Calculated properties

Compound, Space group, Method, Remark, Magnetic moment [μB/atom]
Sc2ZnN, P63/mmc, PBEsol, -, 0.00
Ba8HfTi7O24, "I4mm, tetragonal", HSE06, -, 0.00
ZrVW, "Imma, orthorhombic", r²SCAN, the magnetic order is undecided, 0.00
In8Sn, I4/mmm, r²SCAN, -, 0.00
Li4Ca2MgSi2N6, "C2/m, monoclinic", r2SCANh, -, 0.00
NaMnCl4, "C2/c, monoclinic", r2SCAN+rVV10, -, 0.00
CuSn2As3, Cc, r²SCAN, -, 0.00
Ca2Pd6As2P3, "I4/mmm, tetragonal", r²SCAN, -, 0.00